Simulation summary

Compound	Symmetry	Case	experiment	Theory	Remark	Result
PbO$_{2}$	I4/m, No. 87	uniaxial [110] strain of -1.5%	-	CHGNet 0.3.0 (machine-learned potential)	-	strain energy per atom -0.592 meV per atom; uniaxial stress (+ tensile, − compressive) 0.162 GPa
BaCdSe2O6	R-3	-	-	DFT-PBEsol	doubtful: two programs disagree under PBEsol	effective mass of electrons 3.45 m₀
Ba$_{4}$S$_{3}$O	C2/m, No. 12	-	-	DFT-r2SCAN	-	lowest Γ-point phonon frequency excluding acoustic modes (imaginary reported as negative) -50.76 cm^-1; average ε$_{∞}$ 4.535; orientationally averaged refractive index in the long-wavelength limit 2.130
In$_{2}$SnS	R$\bar{3}$m, No. 166	-	-	DFT-HSE06	-	heat of formation -0.14 eV per atom
MgInGa$_{4}$O$_{8}$	F$\bar{4}$3m, No. 216	-	-	WC	-	volume per atom 11.4 Å³/atom
Ga$_{3}$P$_{2}$As	Imm2, No. 44	-	-	DFT-PBEsol	-	modulus of rigidity (Hill average) 49.79 GPa; Young's modulus (Voigt–Reuss–Hill average) 123.6 GPa; VRH Poisson's ratio 0.241; estimated Vickers hardness (empirical correlation) 7.518 GPa; longitudinal sound velocity v$_{l}$ (polycrystalline) 5.646 km/s
KAgH2F4	I422	-	-	mBJ	doubtful	harmonic average of the effective mass of holes over crystal directions 7.779 m₀
MnSe	R$\bar{3}$m, No. 166	-	MnSe (NaCl type, Fm-3m): band gap 2.5 eV	DFT-r2SCAN	-	computed energy band gap 1.51 eV